DFT results

Crystal  Space group  Functional  Result
ordered YPt2Ga1.5Al0.5  #115  r²SCAN  electrons per atom (filled shells, Ga 4p) 2.3; band centre from the Fermi level (filled shells, Ga 4p) -3.62 eV; electrons per atom (filled shells, Al 3p) 2.1; band centre from the Fermi level (filled shells, Al 3p) -3.79 eV
manganese gallium selenide (MnGa2Se4)  #82  r²SCAN shifted to the HSE06 gap  refractive index at long wavelengths 2.51; electronic permittivity 6.31; refractive index at 589 nm 2.70; birefringence at long wavelengths 0.011; birefringence at 589 nm 0.009; onset of direct absorption at 1 per μm 2.77 eV